DFT results

Crystal, Case, Theory, Remark, Result
dissociation of adsorbed SiH4 into adsorbed SiH3 and H on Si-precovered Mo(110) (10.7 Si atoms per nm²), supercell area of 1.12 nm², harmonic transition-state theory on RPBE//rev-vdW-DF2, "the reactant is unbound in this method, so this means little", log10(kf/s⁻¹) at 200 °C 8.9; log10(kf/s⁻¹) at 300 °C 9.3; log10(kf/s⁻¹) at 400 °C 9.6
reaction CH3C(CH)CC(CH2)CH3* + O* → CH3C(CH)CC(CH)CH3* + OH* on the Ru(10-11) surface, -, harmonic transition-state theory on r²SCAN+rVV10//rev-vdW-DF2, the same calculation in rev-vdW-DF2 missed its lab check on barriers, "log₁₀(k1/s⁻¹), forward step, per site with θ = 1 for each adsorbed reactant, T = 200 °C -2.7; log₁₀(k1/s⁻¹), forward step, per site with θ = 1 for each adsorbed reactant, T = 300 °C 0.2; log₁₀(k1/s⁻¹), forward step, per site with θ = 1 for each adsorbed reactant, T = 400 °C 2.2; base-10 logarithm of the per-site reverse rate constant in s⁻¹ at 300 °C and unit coverages 0.9"
the reaction CH2CCHC* → CHCCHC* + H* on Rh(111), -, harmonic transition-state theory on optB88-vdW//rev-vdW-DF2, the same calculation in rev-vdW-DF2 missed its lab check on barriers, log10(kf/s⁻¹) at 200 °C 5.4; log10(kf/s⁻¹) at 300 °C 6.8; log10(kf/s⁻¹) at 400 °C 7.8; base-10 logarithm of the per-site reverse rate constant in s⁻¹ at 300 °C and unit coverages 6.6
dissociation of adsorbed CHCHCHC into adsorbed CHCHCH and adsorbed atomic carbon on the Si-terminated (111) surface of C54 TiSi2, -, harmonic transition-state theory on optB88-vdW//rev-vdW-DF2, "the same calculation in rev-vdW-DF2 missed its lab check on barriers; the surface itself rearranges; the saddle has no imaginary mode on a rigid slab; the barrier may be too low, as DFT didn't follow the whole path", log10(kf/s⁻¹) at 200 °C 0.5; log10(kf/s⁻¹) at 300 °C 2.7; log10(kf/s⁻¹) at 400 °C 4.4; base-10 logarithm of the per-site reverse rate constant in s⁻¹ at 300 °C and unit coverages 0.5
surface reaction Ti(CH3)Cl3* + AlCl3* → Ti(CH3)Cl2* + AlCl4* on the Al-terminated γ-TiAl(110) surface, -, harmonic transition-state theory on optB88-vdW//rev-vdW-DF2, the same calculation in rev-vdW-DF2 missed its lab check on barriers; further bonds break past the saddle, "log₁₀(k1/s⁻¹), forward step, per site with θ = 1 for each adsorbed reactant, T = 200 °C 5.0; log₁₀(k1/s⁻¹), forward step, per site with θ = 1 for each adsorbed reactant, T = 300 °C 6.3; log₁₀(k1/s⁻¹), forward step, per site with θ = 1 for each adsorbed reactant, T = 400 °C 7.3; base-10 logarithm of the per-site reverse rate constant in s⁻¹ at 300 °C and unit coverages 12.5"
the reaction CH2CH* → CH2* + CH* on Si-terminated tetragonal MoSi2(112), -, harmonic transition-state theory on RPBE//rev-vdW-DF2, the surface itself rearranges, log10(kf/s⁻¹) at 200 °C 1.7; log10(kf/s⁻¹) at 300 °C 3.4; log10(kf/s⁻¹) at 400 °C 4.6; base-10 logarithm of the per-site reverse rate constant in s⁻¹ at 300 °C and unit coverages 4.0
AlH(CH3)2* + CuCl* → AlH(CH3)2Cl* + Cu* on θ-CuAl2(001) (Al termination), -, harmonic transition-state theory on rev-vdW-DF2, "this method missed its lab check on barriers; no saddle, as the path falls straight to the products", "log₁₀(k1/s⁻¹), forward step, per site with θ = 1 for each adsorbed reactant, T = 200 °C 8.2; log₁₀(k1/s⁻¹), forward step, per site with θ = 1 for each adsorbed reactant, T = 300 °C 8.8; log₁₀(k1/s⁻¹), forward step, per site with θ = 1 for each adsorbed reactant, T = 400 °C 9.2"
ligand dissociation Al(N(CH3)2)2Br(ad) → Al(N(CH3)2)Br(ad) + N(CH3)2(ad) on Al3Ta(110) (Al-terminated), -, harmonic transition-state theory on rev-vdW-DF2, this method missed its lab check on barriers, log10(kf/s⁻¹) at 200 °C 3.1; log10(kf/s⁻¹) at 300 °C 4.9; log10(kf/s⁻¹) at 400 °C 6.1; base-10 logarithm of the per-site reverse rate constant in s⁻¹ at 300 °C and unit coverages 7.1; base-10 logarithm of the reactive sticking coefficient at 300 °C 0.0
the reaction Ru(CH3C(O)CC(CH3)O)(acac)2* → Ru(acac)2* + CH3C(O)CC(CH3)O* on Al-terminated RuAl(100), acac: acetylacetonate, harmonic transition-state theory on rev-vdW-DF2, "this method missed its lab check on barriers; close to its periodic image, so may depend on the cell's size", log10(kf/s⁻¹) at 200 °C 5.0; log10(kf/s⁻¹) at 300 °C 6.8; log10(kf/s⁻¹) at 400 °C 8.0
reaction SiN(C(CH3)(NCH3))(CH3)* → Me-amd* + Si* on Sc/Si-terminated ScSi(010) (axes c < a < b), "Me-amd: N,N'-dimethylacetamidinate", harmonic transition-state theory on RPBE//rev-vdW-DF2, the program warned about an electronic state, log10(kf/s⁻¹) at 200 °C 12.2; log10(kf/s⁻¹) at 300 °C 12.3; log10(kf/s⁻¹) at 400 °C 12.4; base-10 logarithm of the per-site reverse rate constant in s⁻¹ at 300 °C and unit coverages -0.4
Mo(C6H6)2* → Mo(C6H6)* + C6H6* on Si-terminated Mo3Si(110), -, harmonic transition-state theory on rev-vdW-DF2, "this method missed its lab check on barriers; the path may rise further; only an estimate, as no saddle converged", log10(kf/s⁻¹) at 200 °C -9.8; log10(kf/s⁻¹) at 300 °C -5.6; log10(kf/s⁻¹) at 400 °C -2.7; base-10 logarithm of the per-site reverse rate constant in s⁻¹ at 300 °C and unit coverages -26.1; base-10 logarithm of the reactive sticking coefficient at 300 °C -13.9
PH* dissociation to H* and P* on the Co(0001) surface, -, harmonic transition-state theory on RPBE//rev-vdW-DF2, "the path may rise further; only an estimate, as no saddle converged", log10(kf/s⁻¹) at 200 °C 11.9; log10(kf/s⁻¹) at 300 °C 12.2; log10(kf/s⁻¹) at 400 °C 12.3; base-10 logarithm of the per-site reverse rate constant in s⁻¹ at 300 °C and unit coverages 8.0
"fragmentation of surface-bound SiCl3N(C(CH3)(NCH(CH3)2))(CH(CH3)2) into the adsorbates N,N'-diisopropylacetamidinate and SiCl3 on the nickel/silicon-terminated (111) face of NiSi", "iPr-amd: N,N'-diisopropylacetamidinate", harmonic transition-state theory on optB88-vdW//rev-vdW-DF2, "the same calculation in rev-vdW-DF2 missed its lab check on barriers; a lower, chelated state may have been missed; only an estimate, as no saddle converged", log10(kf/s⁻¹) at 200 °C 0.8; log10(kf/s⁻¹) at 300 °C 2.9; log10(kf/s⁻¹) at 400 °C 4.5
reaction CCCCC* → CCCC* + C* on the Si-terminated tetragonal WSi2(112) surface, -, harmonic transition-state theory on optB88-vdW//rev-vdW-DF2, the same calculation in rev-vdW-DF2 missed its lab check on barriers; the surface itself rearranges; the saddle has no imaginary mode on a rigid slab, log10(kf/s⁻¹) at 200 °C -4.5; log10(kf/s⁻¹) at 300 °C -1.3; log10(kf/s⁻¹) at 400 °C 0.9; base-10 logarithm of the per-site reverse rate constant in s⁻¹ at 300 °C and unit coverages 5.8
reaction ScCl3* + Al* → ScCl2* + AlCl* on Al/Sc-terminated Al3Sc(111) precovered with 16.4 Al per nm², supercell area of 1.16 nm², harmonic transition-state theory on optB88-vdW//rev-vdW-DF2, "the same calculation in rev-vdW-DF2 missed its lab check on clean surfaces' barriers; the surface itself rearranges; the layer rearranges into a lower form than its reference; an adsorbed state may be short-lived; may be too fast, as any rise to the separated fragments isn't counted", "log₁₀(k1/s⁻¹), forward step, per site with θ = 1 for each adsorbed reactant, T = 200 °C 5.6; log₁₀(k1/s⁻¹), forward step, per site with θ = 1 for each adsorbed reactant, T = 300 °C 6.9; log₁₀(k1/s⁻¹), forward step, per site with θ = 1 for each adsorbed reactant, T = 400 °C 7.8"
dechlorination step TiCpCl3* + AlH(CH3)2* → TiCpCl2* + AlH(CH3)2Cl* on the Al termination of Al3Ti(110), -, harmonic transition-state theory on r²SCAN+rVV10//rev-vdW-DF2, the same calculation in rev-vdW-DF2 missed its lab check on barriers; may include the slab's own magnetism, "log₁₀(k1/s⁻¹), forward step, per site with θ = 1 for each adsorbed reactant, T = 200 °C 9.7; log₁₀(k1/s⁻¹), forward step, per site with θ = 1 for each adsorbed reactant, T = 300 °C 9.9; log₁₀(k1/s⁻¹), forward step, per site with θ = 1 for each adsorbed reactant, T = 400 °C 10.0; base-10 logarithm of the per-site reverse rate constant in s⁻¹ at 300 °C and unit coverages 2.4"
"cleavage of hydrogen from surface-bound CH2OH, with CHOH and H both staying adsorbed, on NiSi2(111) terminated by silicon", -, harmonic transition-state theory on RPBE//rev-vdW-DF2, -, log10(kf/s⁻¹) at 200 °C -1.9; log10(kf/s⁻¹) at 300 °C 0.6; log10(kf/s⁻¹) at 400 °C 2.4; base-10 logarithm of the per-site reverse rate constant in s⁻¹ at 300 °C and unit coverages 8.2
bond scission of adsorbed CCHNHC that gives CCHNC* and H* on nickel (111), -, harmonic transition-state theory on r²SCAN+rVV10//rev-vdW-DF2, the same calculation in rev-vdW-DF2 missed its lab check on barriers, log10(kf/s⁻¹) at 200 °C 0.3; log10(kf/s⁻¹) at 300 °C 2.5; log10(kf/s⁻¹) at 400 °C 4.1; base-10 logarithm of the per-site reverse rate constant in s⁻¹ at 300 °C and unit coverages 1.7
"decomposition SiH2N(CH3)2* → SiHN(CH3)2* + H* over MnP-structured RhSi (011), Si termination, axes b < a < c", -, harmonic transition-state theory on RPBE//rev-vdW-DF2, -, log10(kf/s⁻¹) at 200 °C 8.8; log10(kf/s⁻¹) at 300 °C 9.6; log10(kf/s⁻¹) at 400 °C 10.2; base-10 logarithm of the per-site reverse rate constant in s⁻¹ at 300 °C and unit coverages 9.5
the reaction cyclo[CH2CH2CHCHCH]* → CpH* + H* on Co/Si-terminated CoSi(100), -, harmonic transition-state theory on RPBE//rev-vdW-DF2, -, log10(kf/s⁻¹) at 200 °C 1.9; log10(kf/s⁻¹) at 300 °C 3.8; log10(kf/s⁻¹) at 400 °C 5.1; base-10 logarithm of the per-site reverse rate constant in s⁻¹ at 300 °C and unit coverages 8.1
reaction Ir(Me-amd)* + H* → Ir* + HMe-amd* on Al/Ir-terminated IrAl(110), "HMe-amd: N,N'-dimethylacetamidine, Me-amd: N,N'-dimethylacetamidinate", harmonic transition-state theory on optB88-vdW//rev-vdW-DF2, the same calculation in rev-vdW-DF2 missed its lab check on barriers, "log₁₀(k1/s⁻¹), forward step, per site with θ = 1 for each adsorbed reactant, T = 200 °C -2.0; log₁₀(k1/s⁻¹), forward step, per site with θ = 1 for each adsorbed reactant, T = 300 °C 0.2; log₁₀(k1/s⁻¹), forward step, per site with θ = 1 for each adsorbed reactant, T = 400 °C 1.8; base-10 logarithm of the per-site reverse rate constant in s⁻¹ at 300 °C and unit coverages 9.9"
surface step TiBr* + H* → Ti* + HBr* on TiN(100) terminated by both N and Ti, -, harmonic transition-state theory on r²SCAN+rVV10//rev-vdW-DF2, "the same calculation in rev-vdW-DF2 missed its lab check on barriers; freeing the products takes more than this barrier; no saddle, and the path may rise further; a reactant or product has no intact minimum", "log₁₀(k1/s⁻¹), forward step, per site with θ = 1 for each adsorbed reactant, T = 200 °C -15.5; log₁₀(k1/s⁻¹), forward step, per site with θ = 1 for each adsorbed reactant, T = 300 °C -10.6; log₁₀(k1/s⁻¹), forward step, per site with θ = 1 for each adsorbed reactant, T = 400 °C -7.2"